First-principles data

cubic BAs [F-43m], Cd substitutional on B
functional: DFT (r2SCAN)
net atomic charge of Cd from Bader analysis, defect charge state 0: 0.32 e
net atomic charge of Cd from Bader analysis, defect charge state -1: 0.29 e

carbon impurity at the CSL Σ5 (210)[001] symmetric tilt boundary in fcc silver, one solute atom per 0.75 nm²
functional: DFT (r2SCAN)
remark: not checked against measurements
surface segregation energy from an interstitial site in bulk Ag, solute at its most stable site on either fracture surface (negative if bound): -0.34 eV

amorphous In-Zn mixed oxide with a molar In-to-Zn ratio of 1:2, O atom (neighbours Zn at 1.94 Å (which has 4 O), Zn at 1.97 Å (3 O), Zn at 2.07 Å (4 O), Zn at 2.17 Å (5 O); 2.73 Å from the defect) at an O vacancy (charge +2; the missing O was bonded to 1 In and 3 Zn; nearest metals Zn at 2.0 Å, Zn at 2.2 Å, In at 2.4 Å, Zn at 2.7 Å and Zn at 3.3 Å), 1 eV broadening, energy scale calibrated to ZnO's measured peak
functional: LAK with a full core hole on r2SCAN geometries
remark: such values missed their lab check; a learned potential made the glass; includes a lasting rearrangement of the glass
O K-edge XANES onset energy at σ = 0.25 Mb: 531.10 eV
spectral centroid E_c of the oxygen K-edge absorption in the range 528 to 548 eV: 538.25 eV
location of the 1st of 3 maxima in the O K-edge absorption cross-section: 533.1 eV
energy of the 2nd of 3 peaks in the O K-edge XANES: 537.5 eV
O K-edge absorption peak energy (3rd of 3 peaks): 540.9 eV

monolayer puckered SnSe (free-standing) containing Ga_Sn
functional: rev-vdW-DF2
remark: one charge is never the lowest in HSE06 (negative U); such values missed their lab check
(0/+1) defect level above the top of the valence band: 0.43 eV
(0/+1) defect level below the bottom of the conduction band: 0.58 eV
ε(+1/0) vs. vacuum: -4.11 eV
(-1/0) defect level above the top of the valence band: 0.27 eV
(-1/0) defect level below the bottom of the conduction band: 0.74 eV
ε(0/-1) vs. vacuum: -4.27 eV

[Rh(NH₂OH)(H₂O)₅]³⁺(aq), octahedral, singlet, ligand bound by 1 amine N, protonated at O on N; ligand, in any protonation state: hydroxylamine
functional: B3LYP-D4/C-PCM with no outer waters
Rh–N(amine) distance: 2.021 angstrom
min. Rh–water bond length: 2.043 angstrom
longest Rh–OH2 bond length: 2.088 angstrom

amorphous Ga-Zn mixed oxide with a molar Ga-to-Zn ratio of 1:1, Ga atom (bonded to 4 O; 3.27 Å from the defect) at interstitial H (charge -1; as H on metal; nearest metals Zn at 1.7 Å, Zn at 1.7 Å, Zn at 3.2 Å, Ga at 3.3 Å and Ga at 3.3 Å)
functional: DFT (r2SCAN)
remark: such values missed their lab check; a learned potential made the glass; usually not the lowest form at this charge
⁷¹Ga quadrupolar coupling constant C_Q: 16.1 MHz
asymmetry parameter η of the electric field gradient tensor: 0.06

first intermediate in the aqueous cleavage of the Si-Sb bond of Si(OH)3-SbH2 (a cluster model of antimony-doped silicon) by OH⁻, 3 further explicit waters, etchant at 1 mol/L, associative path; at this point: adduct
functional: ωB97M-V/SMD//B3LYP-D4
Wiberg bond index of the Si–Sb bond to the leaving group: 0.63
intrinsic atomic orbital (IAO) charge on the Si center: 1.66 e
IAO charge q(Sb) of the leaving atom: -0.18 e

IrSi [Pnma], dissolved Ti, rich limits set by the pure elements or spontaneous vacancies, ignoring other compounds
functional: PBEsol on r2SCAN geometries
remark: the same calculation in r2SCAN missed its lab check; this route is in doubt
equilibrium activation energy for diffusion by the Ir vacancy mechanism, relative to its most stable site (Ir-rich limit): 5.60 eV
Si-rich equilibrium activation enthalpy of diffusion via V_Ir, with its most stable site as the zero of energy: 3.41 eV

indiffusion of atomic hydrogen at the aluminum/ruthenium-terminated RuAl(110) surface, the most weakly bound atom of an adsorbed layer of 10.5 H atoms/nm² (8 per cell), with the others left on the surface, from its most stable site up to 2.15 Å deep to that 2.15 to 4.3 Å deep, no tunneling
functional: RPBE + harmonic transition-state theory on rescaled rev-vdW-DF2 geometries and vibrations
remark: not checked against measurements
rate constant at 200 °C expressed as log₁₀(k/s⁻¹): 11.9
rate constant at 300 °C expressed as log₁₀(k/s⁻¹): 12.2
rate constant at 400 °C expressed as log₁₀(k/s⁻¹): 12.3

cubic Y2O3 [Ia-3], Ca on Y's site next to Ca on Y's site, charge -1, spin 1/2, on the Y site with 6 O at a mean 2.28 Å and the Y site with 6 O at a mean 2.28 Å, about C1 symmetry, nucleus: Y with 6 O at 2.23 to 2.32 Å, 2.32 Å from the atom with the most spin
functional: PBEsol on HSE06 geometries
remark: this charge is never the stable one; the isotropic part lacks core polarization
A_iso(⁸⁹Y): 5.72 MHz
Y-89 axial HFCC b (A∥ = a_iso + 2b): -0.24 MHz

La on Zr's site in amorphous Cu50Zr50, mean over sites
functional: DFT (r2SCAN)
remark: a learned potential made the glass
La Bader charge: 0.82 e
volume assigned to lanthanum by Bader partitioning of the charge density: 22.1 Å3
local moment on the La atom: 0 μ_B
distance between La and the closest atom: 2.86 angstrom

tetragonal (P42/nmc) Hf₀.₅Zr₀.₅O₂:Tb with Tb at a cation-site fraction of 18.8% and compensating V_O at an O-site fraction of 4.69%, stress-free, one quasi-random Hf13Zr13Tb6O61 cell
functional: DFT-PBEsol
remark: not checked against measurements; the tetragonal cell is distorted, and is tetragonal only on average; nearer to cubic than to tetragonal
shortest lattice parameter of the pseudocubic cell: 5.126 angstrom
intermediate edge length of the pseudocubic cell: 5.135 angstrom
longest pseudocubic lattice parameter: 5.136 angstrom

GaAs, Os substitutional on Ga, net spin 0 μB at charge +1 and 1 μB at charge 0
functional: DFT (r2SCAN)
remark: such values missed their lab check
ΔE_rel at q = +1, initial geometry q = 0: 0.13 eV
Huang–Rhys factor in charge state +1, starting from the geometry of charge state 0: 9.2
effective phonon frequency ħΩ for charge state +1 in the +1/0 configuration coordinate diagram: 14 meV
ΔE_rel at q = 0, initial geometry q = +1: 0.13 eV
Huang–Rhys factor in charge state 0, starting from the geometry of charge state +1: 9.1
effective phonon frequency ħΩ for charge state 0 in the +1/0 configuration coordinate diagram: 14 meV

orthorhombic Sb₂Se₃ [Pnma], interstitial W atom, with the pure elements as reservoirs
functional: hybrid DFT (HSE06)
remark: a lower state may be missing; an unsure finite-size correction; a hybrid suits this metal reservoir poorly; not checked against measurements
E_f(q = +6, E_F = E_VBM): -1.69 eV

interstitial H near the interface of nitrided SiO2 on Si0.75Ge0.25(110) strained to Si, 0.5 Å into the amorphous SiO2 from interface 1, bonded to 1 N at charge +1, bonded to 1 Si at charge -1, Fermi level at the VBM of Si0.75Ge0.25, against H2 molecules
functional: hybrid DFT (HSE06)
remark: one site in one model; not checked against measurements
formation energy of the defect with charge q = +1: -0.14 eV
formation energy of the defect with charge q = -1: 1.92 eV

AlN, Hf substitutional on Al paired with a Sc substitutional on Al, charge 0, spin 1/2, about C1 symmetry, nucleus: N with 2 Al at 1.83 to 1.85 Å, 1 Hf at 2.02 Å and 1 Sc at 2.07 Å, 2.07 Å from the atom with the most spin
functional: r2SCAN on HSE06 geometries
quadrupolar coupling constant C_Q for nitrogen-14: 0.91 MHz
net unpaired spin inside the atomic Voronoi polyhedron: 0.049 electrons

Al_Ga-substituted α-Ga₂O₃ (R-3c) at an Al fraction of 1.56% on the Ga site, 6.5×10²⁰ cm⁻³, periodic array of neutral dopants, at the undoped r2SCAN lattice, no spin-orbit coupling
functional: TASK on r2SCAN geometries
remark: not checked against measurements
ΔE_V on doping (host-core aligned): 0.005 eV
unfolded spectral weight of the valence band maximum: 99 %
proportion of the VBM wavefunction residing on Al: 0.0 %
shift of the conduction band minimum on doping, referenced to the host atomic cores: 0.021 eV
spectral weight retained by the conduction band edge: 100 %
CBM weight on Al: 0.2 %

cubic NiSi₂ [Fm-3m], fluorite-type structure, in shear on (001) along [100], other stresses relaxed
functional: RPBE
true shear stress at a shear strain of 19.2%: 8.02 GPa
true shear stress at a shear strain of 20.1%: 7.98 GPa
true shear stress at a shear strain of 21%: 8.00 GPa
true shear stress at a shear strain of 24.5%: 8.30 GPa
true shear stress at a shear strain of 26.2%: 8.14 GPa
true shear stress at a shear strain of 28%: 7.92 GPa

elementary step *SiH₃N(CH₃)₂ → *SiH₂N(CH₃)₂ + *H on Si-terminated C54-TiSi₂(111) in the presence of 1.7 preadsorbed C₆H₆ per nm², 1.82 nm² cell
functional: rev-vdW-DF2
remark: this method missed its lab check on clean surfaces' barriers; any barrier to entering the layer is left out
apparent activation energy relative to the gas-phase reactant: -1.01 eV

one Cl atom on free-standing h-BN monolayer with a four-atom pore (one N plus its three neighbours removed) lined by 6 substitutional O
functional: HSE06-D3(BJ) on r2SCAN+rVV10 geometries
remark: r2SCAN+rVV10 missed the one such barrier measured; a trap on the path costs more to leave; the atom probably desorbs more easily than it passes; partly strain, at r2SCAN+rVV10's lattice constant
energy barrier for passing through the sheet from the landing site: 1.25 eV

4H-SiC, Ti substitutional on Si paired with an interstitial O atom, 4H polytype, charge -2, on the Si site with 4 C at 1.88 to 1.89 Å
functional: DFT (r2SCAN)
remark: such values missed their lab check
initial-state Si 2p core-level shift ΔE_B with respect to the perfect crystal for the atom at 3.9 Å from the defect centre: -0.59 eV
initial-state C 1s core-level shift ΔE_B with respect to the perfect crystal for the atom at 4.1 Å from the defect centre: -0.91 eV

Al incorporated on the Si sublattice where C54-type TiSi₂(001) coherently joins O-terminated low-quartz SiO₂(0001), most stable site, one solute atom per 0.59 nm², matched at 1:1 surface cells, rotated by 0.1°, SiO2 strained by -2.9% and -3.4%, with a the shortest axis and c the longest
functional: DFT (r2SCAN)
remark: an idealized interface, with no sites tried inside the SiO2
nearest O neighbor distance of the Al solute: 1.77 angstrom
QTAIM charge of the Al solute: 2.44 e
atomic magnetic moment of the Al solute, Hirshfeld partitioning: 0.00 μ_B
Voronoi atomic volume of segregated Al: 11.2 Å3

the aqueous cleavage of the Hf-O bond of Hf(OH)3-OAl(OH)2(H2O) (a cluster model of doped or mixed HfO2) by H2O2 (keeping its O-O bond), 3 further explicit waters, etchant at 1 mol/L, a path on which the metal first binds the new group
functional: LC-ωPBE-D3(BJ)/SMD//B3LYP-D4
remark: this method missed its lab check; includes the metal's uptake of water; the metal may hold too few waters; forms with a further bridge, which can be much lower, were left out
free energy of the product complex with respect to the isolated reactants at 25 °C: -71.4 kJ/mol

hydroxylated m-ZrO₂(-111) slab with 4.5 bridge-bonded OH per nm² of surface, C atom (bonded to H, C and 2 Co) of intact adsorbed dicobalt hexacarbonyl tert-butylacetylene, coverage 0.75 per nm²
functional: r2SCAN+rVV10
remark: at best metastable, as a reacted form is lower
d(C–H): 1.08 angstrom
d_C-C: 1.34 angstrom
minimum bond distance r_min(C–Co): 1.94 angstrom
largest bonded C–Co distance: 1.96 angstrom
height above the topmost non-hydrogen atom of the adsorbate-free surface: 1.8 angstrom

GaN, In substitutional on Ga paired with a missing Ga atom, net spin 1 μB at charge -2 and 0 μB at charge -3
functional: hybrid DFT (HSE06)
remark: such barriers missed their lab check, and real ones can be far lower
ΔE_b for electron capture, q = -2 (classical, from potential energy curves along the configuration coordinate): 0.05 eV
nonradiative electron capture barrier in the Marcus approximation, charge state -2 before capture: 0.07 eV
Marcus activation energy for hole capture by the defect in charge state -3: 1.25 eV

GaP [F-43m], interstitial Li at the Ga core of the perfect 60° dislocation, Burgers vector 1/2⟨110⟩, line along ⟨110⟩, glide plane (111), core structure: glide set, with a 5/7 ring and a single period, one defect per 15.4 Å of line
functional: dielectric-dependent r2SCAN hybrid on r2SCAN geometries
remark: the same calculation in r2SCAN missed its lab check in Si; the core shifts or is rebuilt, so it depends on the defects' spacing; includes the potential of a charged line, which depends on the cell
defect–dislocation binding energy at midgap E_F, q = -1 at the core and q = +1 in the bulk, positive for attraction: 0.23 eV

InP, P on the In site paired with P on the In site, charge +1, spin 1/2, about C1 symmetry, nucleus: P with 1 P at 2.23 Å and 3 In at 2.59 to 2.64 Å, 4.1 Å from the atom with the most spin
functional: r2SCAN on HSE06 geometries
remark: this charge is never the stable one
net unpaired spin inside the atomic Voronoi polyhedron: 0.073 electrons

amorphous In-Ga mixed oxide with a molar In-to-Ga ratio of 1:2, O atom (bonded to 1 In and 2 Ga; 2.94 Å from the defect) at an O vacancy holding one H (charge -1; as H on metal; the missing O was bonded to 1 In and 2 Ga; nearest metals Ga at 1.5 Å, In at 1.6 Å, Ga at 2.3 Å, Ga at 3.3 Å and In at 3.4 Å)
functional: LAK on r2SCAN geometries
remark: such values missed their lab check; a learned potential made the glass; metals trap two of the electrons, and in HSE06 such forms are almost never as stable as charge +1
oxygen-17 quadrupolar coupling C_Q: 5.26 MHz

clean Ge(111)-2×2 with adatoms, reaction AsH2C(CH3)3(g) → AsHC(CH3)3* + H* (dissociative adsorption; AsHC(CH3)3 goes to the Ge rest atom and H to the Ge adatom) at an adatom and the nearest rest atom (bare Ge and bare Ge), 1.66 nm² cell
functional: HSE06-D3(BJ)//r2SCAN+rVV10
remark: r2SCAN+rVV10 missed its lab check on barriers
surface reaction barrier from the adsorbed reactant, E_act: 0.23 eV
TS energy vs. separated reactants: -0.61 eV
energy barrier of the reverse step: 0.91 eV
energetic span of the reaction path (largest rise from any state to a later one): 0.23 eV

amorphous In-Zn mixed oxide with a molar In-to-Zn ratio of 5:1, O atom (bonded to 3 In; 3.33 Å from the defect) at interstitial H (charge -1; as H on metal; nearest metals In at 1.8 Å, In at 1.9 Å, Zn at 2.2 Å, Zn at 3.5 Å and In at 3.5 Å)
functional: HSE06 on r2SCAN geometries
remark: such values missed their lab check; a learned potential made the glass; usually not the lowest form at this charge
oxygen-17 quadrupolar coupling C_Q: 5.85 MHz

rutile SnO₂, Hg substitutional on Sn, charge -1, spin 1/2, about C2h symmetry, nucleus: Sn with 6 O at 2.03 to 2.08 Å, 3.72 Å from the atom with the most spin, mean of 2 alike
functional: r2SCAN on HSE06 geometries
remark: rough, as it's sensitive to the k-mesh; the isotropic part lacks core polarization
a_iso(¹¹⁹Sn): 39.0 MHz
axial component b of the tin-119 hyperfine tensor (A∥ = A_iso + 2b): -2.93 MHz

oxygen dangling bond (two hafnium neighbors) with added hydrogen close to the interface of amorphous HfO₂ on single-layer WS₂, 1.2 Å into the amorphous HfO2 from interface 1
functional: HISS
remark: one site in one model; a lower structure may be missing; not checked against measurements
passivation reaction energy (negative = exothermic) with H₂ molecules as the reservoir, E_F at mid-gap of monolayer WS₂: -1.70 eV